DFT results

According to r²SCAN molecular dynamics, one impact of a neutral 50 eV Ar atom on β-Si3N4(0001) surface with 6.0 NH2/nm² and 6.0 NH/nm² (along the surface normal, aiming point 0.1 Å from the uppermost Si atom, trajectory missing H 0.9 Å above the top by 0.52 Å and N at the top by 0.98 Å, 0 K slab, depth d > 0 below the host's highest atom, d < 0 above it) (remark: one trajectory, not a mean) has a distance between the projectile and the closest atom at time 29.3 fs of 1.62 Å, a distance between the projectile and the closest atom at time 31.8 fs of 1.58 Å, a distance between the projectile and the closest atom at time 60 fs of 1.85 Å, a distance between the projectile and the closest atom at time 93.5 fs of 2.83 Å, a distance between the projectile and the closest atom at time 124.1 fs of 3.43 Å and a distance between the projectile and the closest atom at time 155.5 fs of 3.64 Å.